At the r2SCAN+D4 level, Bi$_4$P$_2$Se$_3$ (space group P$\bar{3}$m1) shows a calculated min. direct gap of 0.565 eV.